According to PET-OMat-S (machine-learned potential), W₃VCN₃ (Pmm2) has a lowest zone-centre optic mode frequency (negative when imaginary) of 99.70 cm⁻¹. At the PET-OMat-S (machine-learned potential) level, ordered SnS₀.₂Se₀.₆Te₀.₂ (R3m) (using the Ge₅SSe₃Te cell parameters) shows a lowest zone-centre optic mode frequency (negative when imaginary) of 48.83 cm⁻¹. At the CHGNet 0.3.0 (machine-learned potential) level, NiCo₂Ru₂ (P2/m) ((001) in-plane biaxial strain of -3%) shows a lowest zone-centre optic mode frequency (negative when imaginary) of 47.15 cm⁻¹. At the WC level, Zn2PtAg (P4/mmm) shows a lowest zone-centre optic mode frequency (negative when imaginary) of 86.77 cm⁻¹. According to r²SCAN, AlCuNiSc (F-43m) has a lowest zone-centre optic mode frequency (negative when imaginary) of 109.8 cm⁻¹. According to GGA-PBEsol, NiCaBa (P2₁/m) (uniaxially strained by -2% along [100]) has a lowest zone-centre optic mode frequency (negative when imaginary) of 51.37 cm⁻¹. At the MACE-MPA-0 (machine-learned potential) level, DyNaS₂ (R-3m) ((11-20) in-plane biaxial strain of +2%, no out-of-plane cell relaxation) shows a lowest zone-centre optic mode frequency (negative when imaginary) of 102.2 cm⁻¹. According to GGA-PBEsol, In2AlGaSe4 (C2) has a lowest zone-centre optic mode frequency (negative when imaginary) of 26.33 cm⁻¹.